We ran HSE06 on HgAl2TeSe3 (P1) and found that its calculated band gap is 2.18 eV.
We ran r2SCAN on MoTiBa3O8 (No. 160) and found that its calculated band gap is 3.14 eV.
We ran r²SCAN+U on NaUI6 (C2) and found that its calculated band gap is 1.01 eV.
We ran HSE06 on Bi2ZnCaSr (No. 36) and found that its calculated band gap is 0.39 eV.
We ran r2SCAN on MgLa2Ge (No. 123) and found that its calculated band gap is 0.00 eV.
When H4O5S (No. 14) is calculated with r²SCAN+rVV10, the calculated band gap is 6.54 eV.
We ran HSE06 on MoLiF6 (No. 12) and found that its calculated band gap is 2.19 eV.
When MnAlCr2Se6 (R3) is calculated with HSE06, the calculated band gap is 0.00 eV.
When Cu2MnGeS4 (Pmn21) is calculated with HSE06, the calculated band gap is 2.06 eV. Experimentally, it has a band gap of 1.9 eV.
We ran HSE06 on SnBi2Te4 (No. 166) and found that its calculated band gap is 0.83 eV.
We ran r2SCAN on WCa3O5Cl2 (No. 62) and found that its calculated band gap is 3.92 eV.
When Sc5FrS8 (No. 12) is calculated with HSE06, the calculated band gap is 2.54 eV.
We ran HSE06 on BaSiO3 (C2/c) and found that its calculated band gap is 6.28 eV.
When C14H13ClN2PdS (No. 2) is calculated with HSE06, the calculated band gap is 2.31 eV.
We ran r2SCAN on SrCd(SeO3)2 (P21/c) and found that its calculated band gap is 4.74 eV.
When BaCa2Te3 (P-3m1) is calculated with HSE06, the calculated band gap is 2.12 eV.
When Mo2MnKO8 (No. 2) is calculated with HSE06, the calculated band gap is 3.18 eV.
We ran HSE06 on MnLuRbTe3 (No. 63) and found that its calculated band gap is 2.22 eV.
We ran HSE06 on Li4P2O7 (No. 15) and found that its calculated band gap is 7.55 eV.
We ran r²SCAN+U on UPuO4 (R-3m) and found that its calculated band gap is 0.31 eV.
We ran r2SCAN on ordered TlHg0.5Cd0.5F3 (No. 12) and found that its calculated band gap is 3.57 eV.
We ran HSE06 on RhBaO3 (No. 194) and found that its calculated band gap is 0.00 eV.
We ran HSE06 on C32H26F10N2O4 (P-1) and found that its calculated band gap is 4.06 eV.
When HoSmTl2S4 (No. 10) is calculated with r²SCAN+rVV10 (remark: 4f levels left out), the calculated band gap is 1.71 eV.